Computed values

1. amorphous HfO2 on amorphous SiO2 (model 2), Hf atom (bonded to 6 O at 2.01 to 2.30 Å; 6.1 Å into the amorphous HfO2 from the interface) in a stack: PBEsol ΔSCF on HSE06 geometries (remark: atoms' shifts narrowly missed their lab check; one small model of the interface; the frozen core made Hf's shifts 21% too large in test molecules) Hf 4f core-level shift with respect to the mean binding energy in the a-HfO2 interior 0.12 eV, initial-state contribution to the Hf 4f core-level shift relative to the mean line inside the amorphous HfO2 0.10 eV, screening contribution to the Hf 4f binding energy shift relative to the average in the amorphous HfO2 interior 0.02 eV
2. monoclinic hafnium(IV) oxide (#14), Hf_i center, charge +2, atom: Hf with 7 O at 2.05 to 2.26 Å, 4.2 Å from the defect: r2SCAN ΔSCF (remark: such values missed their lab check, which had only other elements; the frozen core may make Hf's shifts 10 to 20% too large; less sure, as charge may have moved towards the hole) E_B(Hf 4f) − E_B(Hf 4f, perfect crystal) 0.33 eV, screening contribution to the Hf 4f binding-energy shift with respect to the pristine crystal -0.20 eV